{"compound": "amorphous InGaZnO4", "system": "Ga atom (bonded to 5 O; 3.01 Å from the defect) at an O vacancy holding one H (charge -1; as H on metal; the missing O was bonded to 1 In and 2 Ga; nearest metals Ga at 1.5 Å, Zn at 1.6 Å, Zn at 2.3 Å, Ga at 2.5 Å and Ga at 3.0 Å)", "method": "LAK on r²SCAN geometries", "remark": "such values missed their lab check; a learned potential made the glass; metals trap two of the electrons, and in HSE06 such forms are almost never as stable as charge +1", "⁷¹Ga quadrupole coupling C_Q (eQV_zz/h) [MHz]": 14.0}